{"formula": "γ-HMnO2", "sg": "P21/c", "xc": "PBEsol", "remark": "not the ground state; doubtful: the moment doesn't fit the electron count, so bands are partly filled on this k-mesh", "maximum local spin moment [Bohr magnetons]": 3.670}
{"formula": "CrB", "sg": "Cmcm", "case": "(001) surface, film thickness 11.6 Å", "xc": "PBEsol", "remark": "doubtful: differences from other cells or methods may come from unequal k-meshes, smearings or other settings", "maximum local spin moment [Bohr magnetons]": 1.062}
{"formula": "CdCl2-type CoCl2", "sg": "R-3m", "case": "sheet, 3 layers", "xc": "LDA (VWN)+U", "maximum local spin moment [Bohr magnetons]": 2.664}
{"formula": "VCrCl6", "sg": "R3", "case": "freestanding sheet, layer count 2", "xc": "PBE", "maximum local spin moment [Bohr magnetons]": 2.730}
{"formula": "Ni2GeO4", "sg": "I41/amd", "xc": "PBEsol+U", "maximum local spin moment [Bohr magnetons]": 1.784, "observed": "Ni2GeO4 (spinel, Fd-3m): ordered moment = 2.2 μB (for Ni, neutron diffraction)"}
{"formula": "WS2", "case": "V substituting for W in a sheet, 8.33% V", "xc": "HSE06", "maximum local spin moment [Bohr magnetons]": 0.327}
{"formula": "Mg4CdCuO6", "sg": "P2/m", "case": "N_O defect (site 1 of 4), with 4.17% nitrogen", "xc": "PW91", "maximum local spin moment [Bohr magnetons]": 0.655}
{"formula": "MgCoO2", "sg": "Pmn21", "case": "(100) surface, film thickness 4.9 Å", "xc": "PBE", "remark": "not the ground state", "maximum local spin moment [Bohr magnetons]": 2.353}
{"formula": "FeCoP2S6", "sg": "C2", "xc": "LDA", "maximum local spin moment [Bohr magnetons]": 3.044}
{"formula": "ordered In0.5Ga0.5P0.75As0.25", "sg": "Cmm2", "case": "neutral V_In defect, simulation box of 32 atoms", "xc": "PBE", "maximum local spin moment [Bohr magnetons]": 0.131}
{"formula": "cubic MnZrF6", "sg": "Fm-3m", "xc": "PBEsol", "maximum local spin moment [Bohr magnetons]": 4.571}
{"formula": "Cr3AlO4Cl4", "case": "sheet", "xc": "PBEsol", "maximum local spin moment [Bohr magnetons]": 2.703}
{"formula": "CsCuCl2Br", "sg": "Cmcm", "case": "(100) surface, film thickness 10.8 Å", "xc": "PBEsol", "maximum local spin moment [Bohr magnetons]": 0.524}
{"formula": "CoRu", "sg": "P4/mmm", "xc": "PBE", "remark": "doubtful", "maximum local spin moment [Bohr magnetons]": 0.431}
{"formula": "MgPtMnO4", "sg": "Imma", "xc": "PBEsol", "maximum local spin moment [Bohr magnetons]": 3.547}
{"formula": "MnNiO2", "sg": "P4/mmm", "case": "(110) surface, film thickness 4.4 Å", "xc": "PBE", "remark": "not the ground state", "maximum local spin moment [Bohr magnetons]": 4.197}